DFT results

Fm-3m TaC(100) on I4/mmm SrO2(001) by r2SCAN+rVV10 (remark: this method failed a lab check: work of separation) → work of separation 1.40 J/m²